DFT results

A (100)-cut slab of Ni2YSb2 (about 9 Å thick (on the ordered crystal's own axes), with Fe for the outermost Ni) was studied in DFT-HSE06, where its calculated E_gap equals 0.00 eV.

the ZnRh2Y2 (010) surface (Immm) (11.6 Å film) was studied in HISS (remark: doubtful: it includes the strain energy of another functional's geometry), where its surface energy σ equals 1.47 J/m^2.

MnMgSe2O8 (I-4m2) was studied in DFT-HSE06, where its calculated maximum gap around the Fermi energy equals 3.442 eV, its calculated E_LUMO − E_HOMO equals 3.442 eV and its maximum local spin moment equals 4.623 Bohr magnetons.

A neutral Pd-on-W antisite in WPd2 (Immm) (27-atom cell, Pd-rich) was studied in PET-OMat-S (machine-learned potential), where its ΔEf equals -0.32 eV.

Within optB88-vdW, BiAuCa (Cmc2_1) (remark: doubtful: the average over energy may be far from the value at the Fermi level itself, and can even change the other way) is found to have a density of states N(E) averaged over approximately EF ± 0.4 eV of 0.231 states/eV per atom.

As substituting for S (site 3 of 3) in TiSnS2Se2 (Cm) (1 in 12) was studied in PET-OMat-S (machine-learned potential), where its substitutional energy equals 0.76 eV.

Within BEEF-vdW, a (100)-cut slab of Ni2PtCo3 (about 11 Å thick (on the ordered crystal's own axes), with Pd for the outermost Ni) is found to have a net magnetization of 1.12 μ_B/atom.

A neutral missing C atom in AuTi3C (Pm-3m) (40-atom cell, from the pure elements) was studied in r2SCAN+SOC (remark: doubtful), where its ΔEf equals 2.87 eV.

Within DFT-PBEsol, the Rh2CaGe2 (100) surface (I4/mmm) (6.2 Å film) is found to have a surface energy σ of 1.61 J/m^2.

Within optB88-vdW, a neutral Pt vacancy in Zr2TiPtSi4 (Pm) (32-atom cell, from the pure elements) (remark: doubtful: it includes the strain energy of another functional's geometry) is found to have a ΔEf of 1.39 eV.

Within DFT-HSE06, a neutral Al-on-In antisite in ordered In0.5Al0.5BN2 (Pm) (32-atom cell, from the pure elements) (remark: doubtful: it includes the strain energy of another functional's geometry) is found to have a ΔEf of -4.01 eV.

A neutral In-on-Pt antisite in Pt3In8Ga (Pm-3m) (24-atom cell) was studied in DFT-r2SCAN, where its density of states N(E) averaged over approximately EF ± 0.4 eV equals 0.293 states/eV per atom.